First-principles data

amorphous In-Ga-Zn oxide (In:Ga:Zn = 3:1:1), In atom (bonded to 6 O; 2.54 Å from the defect) at interstitial H (charge +1; as a hydroxyl; nearest metals In at 2.5 Å, In at 2.8 Å, In at 2.9 Å, In at 3.1 Å and In at 3.1 Å) / r²SCAN (remark: such values missed their lab check, which had only other elements; a learned potential made the glass) / C_Q (e²qQ/h) of ¹¹⁵In 197 MHz / quadrupolar asymmetry parameter η_Q 0.76